DFT results

crystal, symmetry, functional, result
AlTaO4, C2/m, PBE, average distance d_avg from Ta to the 6 nearest atoms 2.025 Å
wolframite-type TaScO₄, -, PBE, average distance d_avg from Ta to the 6 nearest atoms 2.017 Å
monoclinic Ta₂ScYO₈, P2, r2SCAN, average distance d_avg from Ta to the 6 nearest atoms 2.007 Å
triclinic TiTa₂NbO₈, P1̄, PBEsol, average distance d_avg from Ta to the 6 nearest atoms 2.017 Å
monoclinic Nb₃TaN₄O₄, Cm, PBE, average distance d_avg from Ta to the 6 nearest atoms 2.083 Å; average distance d_avg from Nb to the 6 nearest atoms 2.069 Å
monoclinic NbTaHf₂Te₈, C2/m, r2SCAN+D3(BJ), average distance d_avg from Ta to the 6 nearest atoms 2.809 Å; average distance d_avg from Nb to the 6 nearest atoms 2.820 Å
monoclinic Ta₃HfO₈, C2/m, PBEsol, average distance d_avg from Ta to the 6 nearest atoms 2.041 Å
monoclinic NbTaLu₂O₈, P2, r2SCAN, average distance d_avg from Ta to the 6 nearest atoms 2.023 Å; average distance d_avg from Nb to the 6 nearest atoms 2.029 Å
orthorhombic NbTaV₂O₈, C222, PBEsol, average distance d_avg from Ta to the 6 nearest atoms 1.978 Å
monoclinic Ta₄As₃P, C2, PBE, average distance d_avg from Ta to the 6 nearest atoms 2.609 Å
γ-TaNO, -, PBE, average distance d_avg from Ta to the 6 nearest atoms 2.072 Å